Simulation summary

Calculations on a zero-bias MIM junction of FE Hf0.5Zr0.5O2(111) (Pca2_1) with Ru(0001) on both sides (6 cation planes thick, ordered alloy, hcp Ru strained to fit the film, abrupt single-domain model, polarization counted from cubic fluorite, with W in place of the metal of the electrode's first plane at its top interface, polarized toward the top interface) with PBEsol on r2SCAN+rVV10 geometries (remark: the same calculation in HSE06 missed its lab check; the film became distorted at an interface) yield an electron barrier (interface that the polarization points away from) of 1.50 eV, an electron barrier (interface that the polarization points toward) of 1.06 eV, a hole barrier (interface that the polarization points away from) of 2.52 eV and a hole barrier (interface that the polarization points toward) of 2.96 eV.
With RPBE on r2SCAN+rVV10 geometries, we obtain for a wurtzite-phase AlN(0001) layer between two platinum (111) contacts held at the same potential (8 cation planes thick, fcc Pt strained to fit the film, abrupt single-domain model, with 1 N added for each outermost cation at its top interface, polarized toward the top interface) (remark: the same calculation in HSE06 missed its lab check; an electrode reconstructed) an electron barrier (interface that the polarization points away from) of 2.99 eV, an electron barrier (interface that the polarization points toward) of 1.91 eV, a hole barrier (interface that the polarization points away from) of 1.31 eV and a hole barrier (interface that the polarization points toward) of 2.40 eV.